* ZrHf2C3 (001) surface [Immm], 19.5 Å slab: PBE DOS near EF (about ±0.2 eV) 0.281 states/eV per atom
* yttrium orthoniobate (001) surface [P2/c], 10.5 Å slab: MACE-MPA-0 (machine-learned potential) surface energy 0.84 J/m2
* beta-indium(II) selenide, free-standing 2D crystal, 2L: PBE0@PBE ionization potential 6.36 eV
* strontium dibromide (100) surface [Pnma], 17.3 Å slab: PBEsol (remark: doubtful: it includes the strain energy of another functional's geometry) surface energy 0.15 J/m2
* lead metaantimonate [P-31m]: PBEsol single-crystal elastic constant C44 41.79 GPa, Poisson's ratio νH in the Hill approximation 0.316, longitudinal wave velocity of the polycrystalline aggregate 4.910 km/s, transverse wave speed cT in a polycrystalline solid 2.546 km/s, θD from the mean sound velocity 344.3 K
* Mo4Se7Te [P3m1], neutral Se vacancy (site 3 of 7), 48-atom cell: PBE+D3(BJ) mean outward relaxation of the nearest neighbours around the defect -0.043 Å, largest displacement of a host atom 0.049 Å
* AlGa2P3 (11-20) surface [P3m1], 3.8 Å slab: HSE06@PBE computed energy band gap 2.72 eV
* Pd2GeSi (100) surface [Pmn2_1], 5.2 Å slab: LDA workfunction 4.81 eV
* alpha-titanium(III) bromide, free-standing 2D crystal, 2L: PBE+D3(BJ) mean NN distance 2.571 Å, thickness between the outermost atoms 9.235 Å, mean interlayer spacing ⟨d⟩ 6.214 Å
* Sc3In2N5 [I4/mmm], (110) surface, 9.1 Å film: PBEsol computed minimum direct band gap 0.809 eV
* Al3GaB2N6 [Cm], neutral nitrogen vacancy (site 6 of 6), 36-atom supercell, referenced to the pure elements: PBE (remark: doubtful: it includes the strain energy of another functional's geometry) ΔEf 5.37 eV
* Ga3InO6 [Cm], nitrogen dopant on an oxygen site (site 1 of 6), with 16.7% nitrogen: PBEsol total spin moment ms of the cell 1 μ_B, max. atomic spin moment ms 0.549 μ_B